Calculated properties

| Compound | System | Theory | Remark | Axial hyperfine parameter b of ⁹¹Zr (defined by A∥ = a + 2b) [MHz] |
|---|---|---|---|---|
| monoclinic zirconia | fluorine-fluorine pair (F_i–F_O), charge -1, spin 1/2, on the O site with 3 Zr at a mean 2.09 Å, about C1 symmetry, nucleus: Zr with 7 O at 2.07 to 2.32 Å, 3.37 Å from the atom with the most spin | HSE | hardly checked against measurements for such a metal; the orbital term is left out, and may be large; the isotropic part lacks core polarization | 2.24 |